First-principles data

crystal, symmetry, case, theory, "phonon-limited resistivity at 77 K from the Ziman formula (r2SCAN, including any spin-orbit correction) [uOhm cm]"
IrNiP, "Pnma, No. 62", spin-orbit: if heavy, "the Boltzmann equation for a metal (r²SCAN, scaled by Ziman's formula, with PBEsol's spin-orbit correction)", 8.40
Hf₅BSb₃, "P6₃/mcm, No. 193", -, "the Boltzmann equation for a metal (r²SCAN, scaled by Ziman's formula, with PBEsol's spin-orbit correction)", 9.25
ZnY₂Te, "Cmcm, No. 63", -, "the Boltzmann equation for a metal (r²SCAN, scaled by Ziman's formula, with PBEsol's spin-orbit correction)", 15.49
Pt₈Zr, "I4/mmm, No. 139", -, "the Boltzmann equation for a metal (r²SCAN, scaled by Ziman's formula, with PBEsol's spin-orbit correction)", 3.59
Sn₂InAgBa, "I4mm, No. 107", -, "the Boltzmann equation for a metal (r²SCAN, scaled by Ziman's formula, with PBEsol's spin-orbit correction)", 5.13
GeSbTe₃, "R3m, No. 160", -, "the Boltzmann equation for a metal (r²SCAN, scaled by Ziman's formula, with PBEsol's spin-orbit correction)", 13.20
CdOs₂ZrSc₂, "P4/mmm, No. 123", -, "the Boltzmann equation for a metal (r²SCAN, scaled by Ziman's formula, with PBEsol's spin-orbit correction)", 2.74
Hf₃Se₂, "I4/mmm, No. 139", -, "the Boltzmann equation for a metal (r²SCAN, scaled by Ziman's formula, with PBEsol's spin-orbit correction)", 5.81